| Formula | Case | Functional | Remark | Result |
|---|---|---|---|---|
| Mo((CH3)3CNH)(NH3) adsorbed on Mo/N-terminated β-Mo2N(001) | - | rev-vdW-DF2 | - | shortest bond from adsorbate Mo to surface Mo 2.28 angstrom; nearest surface Mo distance from adsorbate N 2.18 angstrom; maximum C–C bond distance in the adsorbate 1.54 angstrom; maximum Mo–N bond distance in the adsorbate 2.25 angstrom; r(C–N) within the adsorbate 1.50 angstrom |
| Mo(111) with adsorbed Mo(CO) | - | rev-vdW-DF2 | - | shortest bond from adsorbate Mo to surface Mo 2.50 angstrom; nearest surface Mo distance from adsorbate C 2.26 angstrom; nearest surface Mo distance from adsorbate O 2.29 angstrom; r(Mo–C) within the adsorbate 1.97 angstrom; r(C–O) within the adsorbate 1.26 angstrom |
| MoO2 adspecies on the Si termination of Mo3Si(110) | - | rev-vdW-DF2 | - | shortest bond from adsorbate Mo to surface Mo 2.52 angstrom; nearest surface Si distance from adsorbate Mo 2.57 angstrom; nearest surface Si distance from adsorbate O 1.74 angstrom; r(Mo–O) within the adsorbate 1.90 angstrom |
| MoCl5 adsorbed on the Mo-precovered (19.4 nm⁻²), Si-terminated (112) surface of tetragonal MoSi2 | surface cell area 1.24 nm² | rev-vdW-DF2 | the surface itself rearranges; the layer rearranges into a lower form than its reference; an adsorbed state may be short-lived; it may split as it lands | shortest bond from adsorbate Mo to surface Mo 2.65 angstrom; nearest surface Mo distance from adsorbate Cl 2.52 angstrom; maximum Mo–Cl bond distance in the adsorbate 2.65 angstrom |